Simulation summary

orthorhombic HgC2H6 (space group Pnnm, #58) was studied in r²SCAN+D4, where its density equals 3.90 g/cm³ and its energy above competing phases equals 180 meV/atom.

Mn2Ni2GeAs (space group P-4m2) was studied in PBE, where its formation energy equals -0.18 eV per atom.

rhombohedral lutetium aluminum fluoride (LuAlF6) (space group R-3, #148) was studied in r²SCAN0, where its formation energy equals -4.23 eV per atom.

Within r2SCAN, Y2GaAl7 (space group C2/m) is found to have a net magnetic moment of 0.00 μB per atom.

Within r²SCAN+rVV10, AgIrP2Se6 (space group P-31c) is found to have a density of 6.00 g/cm³ and a cohesive energy of 3.61 eV/atom.

Within PBE, tetragonal cesium silver manganese chloride (Cs2AgMnCl6) (space group P4_2/mnm, #136) is found to have a formation energy of -1.38 eV per atom.

Sr3S2I2 (space group R-3m) was studied in HSE06, where its calculated least direct gap equals 4.00 eV.

orthorhombic Mo6Sb11Te3 (space group Imm2, #44) was studied in PBE, where its density equals 8.46 g/cm³, its energy above competing phases equals -27 meV/atom, its cohesive energy equals 3.83 eV/atom and its states at Fermi level equals 0.45 per eV per atom.